First-principles data

| compound | space group | theory | remark | magnetic moment [μB/atom] |
|---|---|---|---|---|
| Sr₃RuO₅ | P4/nbm | DFT (r2SCAN) | the magnetic order is undecided | 0.22 |
| MoB₂O₆ | Cm | DFT (r2SCAN) | - | 0.00 |
| MgSe | F4̄3m | r2SCAN+rVV10 | - | 0.00 |
| Cu₃ZrO₄ | P1̄ | DFT (r2SCAN) | the magnetic order is undecided | 0.07 |